According to r2SCAN, YAu7Ga5 (space group Imm2) has a reflectance at 450 nm of 67 %, a reflectance at 550 nm of 72 %, a reflectance at 633 nm of 75 % and a reflectance at 650 nm of 75 %. According to r2SCAN, CaPt$_2$Zn$_9$ (space group I4$_1$/amd, no. 141) has a reflectance at 450 nm of 57 %, a reflectance at 550 nm of 65 %, a reflectance at 633 nm of 70 % and a reflectance at 650 nm of 71 %.